Calculated properties

| crystal | case | method | remark | result |
|---|---|---|---|---|
| vacancy on an O site in a stack of m-HfO₂(010) with Mo(110) electrodes on both sides | N = 9.4×10¹³ cm⁻², m-HfO₂ site coordinated to 4 Hf, 4.1 Å from the electrode's outermost plane at interface 2 | HSE | one site in one model; only metastable here | number of electrons transferred from the defect to the electrode (Bader) 0.00; d_min(Hf–Hf) across the vacancy 3.30 Å |
| Cl interstitial in an a-HfO₂/a-SiO₂ stack sandwiched between TiN(001) electrodes, with an excess of 1.7 O atoms per nm² | 2.3 Å from the electrode's outer plane at interface 1 (with the amorphous HfO2), 8.6×10¹³ per cm² | LAK | one site in one model; the defect moves or rebonds away from this site | number of electrons transferred from the defect to the electrode (Bader) -0.50; charge state of the Cl atom by Bader charge partitioning -0.75 e |